Formula; Case; Functional; Remark; a-axis lattice constant [Å]; Cell parameter along the b axis [Å]; Unit-cell edge length c [Å]; Volume per f.u. [Å3]; Mean bridging-anion bond angle between neighbouring octahedra [°]; Largest departure of a unit-cell angle from 90° [°]
Ruddlesden-Popper Sr5Ti4O13 in which La occupies 1 of the Sr sites and Sc occupies 1 of the Ti sites in each 2-formula-unit cell; lowest-energy arrangement among those sampled, no residual stress, space group P1, a ≤ b on the ideal Ruddlesden-Popper lattice; r2SCAN+rVV10; not checked against measurements; 3.900; 3.904; 36.177; 275.44; 171.2; 0.1